Calculated properties

Calculations on a surface Zr atom (bonded to 7 O; 1.5 Å below the adsorbate-free surface's top heavy atom) beside reacted benzotriazole (split into C6H4N3 (on Zr) and H (on O)) on hydroxylated monoclinic ZrO2(-111), with 4.5 bridging OH per nm² (coverage 0.75 per nm²) with r2SCAN ΔSCF on r2SCAN+rVV10 geometries (remark: its lab check passed, but had no case like this; its calibration, in a metal, may not carry over; other products may be lower; less sure for a transition metal in a compound) yield a Zr 3d5/2 core ionization energy (relative to the vacuum level of the surface with no adsorbate, calibrated using one experimental peak) of 185.87 eV.